We ran SCAN on CaMg2Ni2 (I4/mmm) and found that its formation energy is -0.10 eV/atom.
When tetragonal ZnIr2Y3 (P4/mmm) is calculated with DFT-LDA, the formation energy is -0.69 eV/atom.
When orthorhombic Y2S2Te (Immm) is calculated with optB88-vdW (remark: doubtful: it includes the strain energy of another functional's geometry), the formation energy is -2.06 eV/atom.
We ran r²SCAN+D3(BJ) on hexagonal InMg2N (P63/mmc) and found that its formation energy is -0.59 eV/atom.